Calculated properties

At the MS2 level, Ga2Ge2S5 in P-3m1 shows a density of states within about 0.2 eV of the Fermi level of 0.072 states/eV per atom.
At the PBEsol level, Mo2NbTi in C2/m (applied [001]–[010] shear of +4.5%) shows a density of states within about 0.2 eV of the Fermi level of 1.070 states/eV per atom, a mean Fermi velocity of 4.673 10⁵ m/s, an energy relative to the unstrained cell of 7.753 meV/atom and a shear stress of 3.429 GPa.
At the r²SCAN level, ordered Hf0.5Ti0.5C in R-3m (-1.5% (0001) biaxial strain) shows a density of states within about 0.2 eV of the Fermi level of 0.126 states/eV per atom and a mean in-plane stress, positive in tension of -8.942 GPa.
According to r²SCAN, CuIn in R-3m has a density of states within about 0.2 eV of the Fermi level of 0.396 states/eV per atom and an energy relative to the P4/mmm structure of 46.94 meV/atom.
At the PBEsol level, WMo2Al in Ama2 (+1.2% uniaxial strain along [001]) shows a density of states within about 0.2 eV of the Fermi level of 0.441 states/eV per atom, an energy relative to the unstrained cell of 2.078 meV/atom and a uniaxial stress, positive in tension of 3.706 GPa.
At the PBE level, IrCu3 in Pmm2 (on the lattice of IrCo3) shows a density of states within about 0.2 eV of the Fermi level of 0.707 states/eV per atom and a mean Fermi velocity of 3.727 10⁵ m/s.
According to PBEsol, C3Ta2V in I4/mmm (+0.75% (001) biaxial strain) has a density of states within about 0.2 eV of the Fermi level of 0.418 states/eV per atom, an energy relative to the unstrained cell of 3.024 meV/atom and a mean in-plane stress, positive in tension of 6.027 GPa.
At the PBEsol level, rutile NbO2 shows a density of states within about 0.2 eV of the Fermi level of 0.494 states/eV per atom.
According to r²SCAN, body-centered cubic Ru has a density of states within about 0.2 eV of the Fermi level of 1.882 states/eV per atom and a mean Fermi velocity of 3.830 10⁵ m/s.
At the PBEsol level, a 2D slab of P2Te4Ti3Zr shows a density of states within about 0.2 eV of the Fermi level of 0.458 states/eV per atom.
At the PBE level, alpha-Sn in Fd-3m (+3% uniaxial strain along [111]) shows a density of states within about 0.2 eV of the Fermi level of 0.076 states/eV per atom.
At the AM05 level, Sr2ZrMnO6 in P4/mmm (remark: not the ground state; doubtful) shows a density of states within about 0.2 eV of the Fermi level of 0.205 states/eV per atom and a spin polarisation near the Fermi level of 96.68 %.
At the PBEsol level, SSb4Se2Te3 in Cm (biaxially strained by +4.5% in the (010) plane, cell otherwise fixed) (remark: doubtful: the average over energy may be far from the value at the Fermi level itself, and can even change the other way) shows a density of states within about 0.2 eV of the Fermi level of 0.208 states/eV per atom.
According to PBE, AgInMgSn in F-43m has a density of states within about 0.2 eV of the Fermi level of 0.369 states/eV per atom and a mean Fermi velocity of 8.918 10⁵ m/s.
According to vdW-DF-cx, As2Pd in I4/mmm (-1.2% (001) biaxial strain) has a density of states within about 0.2 eV of the Fermi level of 0.440 states/eV per atom, a mean Fermi velocity of 7.513 10⁵ m/s, an energy relative to the unstrained cell of 1.587 meV/atom and a mean in-plane stress, positive in tension of -1.029 GPa.
According to PBE, B2 RuSc has a density of states within about 0.2 eV of the Fermi level of 0.934 states/eV per atom and a mean Fermi velocity of 5.163 10⁵ m/s.
According to PBEsol, MoRu6Ti in P-6m2 (+1.6% (11-20) biaxial strain) has a density of states within about 0.2 eV of the Fermi level of 1.274 states/eV per atom, an energy relative to the unstrained cell of 9.508 meV/atom and a mean in-plane stress, positive in tension of 7.261 GPa.
According to rev-vdW-DF2, ordered Zr0.5Ti0.5Ir2 in F-43m (at p = 20 GPa) has a density of states within about 0.2 eV of the Fermi level of 0.998 states/eV per atom.
According to WC, calcite-type VBO3 in R-3c (no spin) has a density of states within about 0.2 eV of the Fermi level of 1.397 states/eV per atom.
According to PBE, AlTi in Cmcm has a density of states within about 0.2 eV of the Fermi level of 0.790 states/eV per atom and a mean Fermi velocity of 3.257 10⁵ m/s.
According to LDA, CoGe4NiPd2 in Pm (+1.5% uniaxial deformation along [001], cell otherwise fixed) has a density of states within about 0.2 eV of the Fermi level of 0.321 states/eV per atom, an energy relative to the unstrained cell of 2.183 meV/atom and a uniaxial stress, positive in tension of 3.184 GPa.
At the WC level, VMoGeSi3 in Amm2 (at 4.5 GPa) shows a density of states within about 0.2 eV of the Fermi level of 0.364 states/eV per atom.
At the rev-vdW-DF2 level, AsGePbSb in R3m shows a density of states within about 0.2 eV of the Fermi level of 0.355 states/eV per atom and a mean Fermi velocity of 9.644 10⁵ m/s.
At the LDA level, ω-Ti shows a density of states within about 0.2 eV of the Fermi level of 1.004 states/eV per atom and a mean Fermi velocity of 2.339 10⁵ m/s.
At the LDA level, CdLaLiP2 in Pmmm (at p = 5 GPa) shows a density of states within about 0.2 eV of the Fermi level of 0.212 states/eV per atom.
According to PBE, LaIn2Sn in P4/mmm (on the lattice of LaSnPb2) (remark: doubtful) has a density of states within about 0.2 eV of the Fermi level of 0.703 states/eV per atom and a mean Fermi velocity of 4.941 10⁵ m/s.
At the PBE level, Au3Zn2 in R-3m (remark: doubtful) shows a density of states within about 0.2 eV of the Fermi level of 0.290 states/eV per atom.
At the PBEsol level, NbSi6TaTi in P2 shows a density of states within about 0.2 eV of the Fermi level of 0.252 states/eV per atom.
At the PBEsol level, WC-type NV (+1% axial strain in the [1-100] direction) (remark: doubtful) shows a density of states within about 0.2 eV of the Fermi level of 0.159 states/eV per atom.
At the rSCAN level, GePbSn2 in P3m1 shows a density of states within about 0.2 eV of the Fermi level of 0.103 states/eV per atom.
At the MS2 level, CaCuO2 in P4/mmm (-4.5% (100) biaxial strain) shows a density of states within about 0.2 eV of the Fermi level of 0.170 states/eV per atom and a mean Fermi velocity of 6.861 10⁵ m/s.
According to PBE, AsRh4Si in R-3m has a density of states within about 0.2 eV of the Fermi level of 0.514 states/eV per atom.